Simulation summary

harmonic transition-state theory on optB88-vdW//rev-vdW-DF2 run on Al(N(CH₃)₂)Br(ads) → Al(N(CH₃)₂)(ads) + Br(ads) on γ-TiAl(110) (Al termination) (remark: the same calculation in rev-vdW-DF2 missed its lab check on barriers) finished: log₁₀ of the forward rate constant k_f (s⁻¹) at 200 °C = 4.7, log₁₀ of the forward rate constant k_f (s⁻¹) at 300 °C = 6.0, log₁₀ of the forward rate constant k_f (s⁻¹) at 400 °C = 7.0, log10 of the site-normalized backward rate constant in s⁻¹ at unit coverages, 300 °C = 12.8
harmonic transition-state theory on optB88-vdW//rev-vdW-DF2 run on SiHN(C(CH₃)(NCH₃))(CH₃)* → Me-amd* + SiH* on the Rh(111) surface, Me-amd: N,N'-dimethylacetamidinate (remark: the same calculation in rev-vdW-DF2 missed its lab check on barriers) finished: log₁₀ of the forward rate constant k_f (s⁻¹) at 200 °C = 10.8, log₁₀ of the forward rate constant k_f (s⁻¹) at 300 °C = 11.2, log₁₀ of the forward rate constant k_f (s⁻¹) at 400 °C = 11.5, log10 of the site-normalized backward rate constant in s⁻¹ at unit coverages, 300 °C = 9.3